Ti_Se defect in a free-standing InSe monolayer; HSE06 hybrid DFT; most stable charge with Fermi level in mid gap 0.00 e; highest stable charge 1 e; lowest stable charge 0.00 e
vanadium on W's site in free-standing monolayer WSi2N4; rev-vdW-DF2; most stable charge with Fermi level in mid gap -1 e
an adatom of Ti on free-standing monolayer WSe2 (2H) under 2% biaxial tension; r2SCAN+rVV10; most stable charge with Fermi level in mid gap 0.00 e
P on S's site in free-standing monolayer WS2 (2H) under 2% biaxial tension; rev-vdW-DF2; most stable charge with Fermi level in mid gap -1 e
an adatom of Ni on free-standing monolayer MoS2 (2H) under 2% biaxial compression; r2SCAN+rVV10; most stable charge with Fermi level in mid gap 0.00 e
Cr replacing one Mo atom in an isolated Janus MoSSe monolayer of 2H type; dielectric-dependent range-separated hybrid r2SCAN; most stable charge with Fermi level in mid gap 0.00 e; highest stable charge 1 e; lowest stable charge -1 e
TiZrPb2O6 [R3m], Ti-site Ga (GaTi), Δμi = 0 for all elements, relative to the elemental phases; r2SCAN with HSE06 band edges (remark: not checked against measurements); most stable charge with Fermi level in mid gap -1 e
W_Hf–V_S complex in free-standing monolayer 1T-HfS2; HSE06 hybrid DFT (remark: a further charge may be stable; a charge is only barely stable); most stable charge with Fermi level in mid gap 1 e; highest stable charge 2 e; lowest stable charge -1 e